DFT results

interstitial hydrogen in amorphous indium tungsten oxide (In:W = 14:1), n = 18 electron-trap sites, E_F = E_CBM
functional: DD-PBE0
remark: a learned potential made the glass; not checked against measurements; single trapped electrons weren't searched, and may be lower in hybrids
fraction of sites for which q = +1 is the stable charge state: 100 %